Calculated properties

1. reactant complex of the gas-phase reaction Ta(N(CH3)2)5 + SiH3OH → Ta(N(CH3)2)4(OSiH3) + HN(CH3)2, singlet; second reactant: a molecular model of a lone silanol, in its smallest model; surface modeled: silica: ωB97X-D3(BJ) length of the Ta–N bond that is cleaved in the reaction 2.07 Å, MBO of the Ta–N bond that breaks in the reaction 0.98, length of the H–O bond that is cleaved in the reaction 0.96 Å, MBO of the H–O bond that breaks in the reaction 0.88, d(Ta–O) for the bond formed by the reaction 2.41 Å, Mayer bond order of the Ta–O bond formed in the reaction 0.30